First-principles data

Task: estimate the DFT-HSE06 result for HfVSi2O7 (space group No. 5).
Answer: V/N 12 A^3/atom

Task: estimate the DFT-r2SCAN result for Sr3PbO4 (space group No. 38) (+4.5% biaxial strain in the (100) plane).
Answer: strain energy 30.52 meV atom⁻¹ and average in-plane normal stress (+ tensile, − compressive) 5.374 GPa